Simulation summary

According to HLE16, a sheet of Hf3PtS8 has an ionization energy of 8.0 eV.

At the optPBE-vdW level, the (100) face of Cs2GeF2Cl4 (I4/mmm) (14.0 Å thick layer) shows an ionization energy of 6.9 eV.

According to DFT-r2SCAN, the (11-20) face of GaIn3ScN5 (R3m) (5.2 Å thick layer) has an ionization energy of 4.8 eV.

At the DFT-HSE06 level, the (010) face of ordered Sr0.2Ca0.8O (C2/m) (3.4 Å thick layer) shows an ionization energy of 4.5 eV.

At the DFT-PBEsol level, the (010) surface of Ba2BiNbO6 (C2/m) (9.0 Å film) shows an ionization energy of 4.3 eV.

According to DFT-HSE06, the (100) face of Na2FrAsS4 (I-42m) (10.8 Å thick layer) has an ionization energy of 6.1 eV.

According to r2SCAN+SOC, the (11-20) face of InScSe2 (R3m) (3.8 Å thick layer) has an ionization energy of 5.7 eV.

At the HLE16 level, the (001) face of scheelite-type lutetium phosphate (8.2 Å thick layer) shows an ionization energy of 9.0 eV.

According to r2SCAN+D3(BJ), the (10-10) face of ordered Hg0.5Zn0.5O (R-3m) (5.5 Å thick layer) has an ionization energy of 5.2 eV.

According to DFT-PBEsol, a 2D form of ZrP2O6F2 (P-3m1) (2 monolayers) has an ionization energy of 7.7 eV.

According to rVV10, a 2D form of Sn7CdO8 (Pmm2) (2 monolayers) (remark: doubtful) has an ionization energy of 4.8 eV.

According to DFT-r2SCAN, the (100) face of ordered In0.4Al0.6N (C2) (7.3 Å thick layer) has an ionization energy of 4.1 eV.

At the HISS level, the (100) face of perovskite GaYO3 (8.3 Å thick layer) shows an ionization energy of 7.8 eV.

According to vdW-DF3-opt1, the (010) face of ordered Sr0.5Ca0.5O2 (C2/m) (9.5 Å thick layer) has an ionization energy of 3.8 eV.

According to HISS, the (010) face of AgAlS2 (silver aluminium sulfide) (Pna21) (15.7 Å thick layer) has an ionization energy of 7.2 eV.

At the DFT-r2SCAN level, the (010) face of AgCs2Cl7 (I4/mmm) (11.3 Å thick layer) shows an ionization energy of 7.1 eV.